Task: estimate the transition-state theory on optB88-vdW//r2SCAN+rVV10 (no better than guessing on published processes) result for the initial uptake of GeH4 with no inhibitor on pristine p(2×2) Si(100) with tilted dimers versus an amorphous SiO2 surface with a coverage of 4.1 OH per nm² (P_prec = 10 Pa) (remark: r2SCAN+rVV10 missed its lab check on sticking probabilities; first steps on ideal surfaces, not a film's selectivity; one patch of a glass that a learned potential made; the reference surface relaxed to a lower form; the slab has a lower form; this approach missed its lab check on selectivity; uptake on bare Si may be too low).
Answer: log10 of the ratio of the uptake rate on bare Si to that on SiO2 at 400 °C 10.0, log10 of the ratio of the uptake rate on bare Si to that on SiO2 at 500 °C 8.7 and log10 of the ratio of the uptake rate on bare Si to that on SiO2 at 600 °C 7.1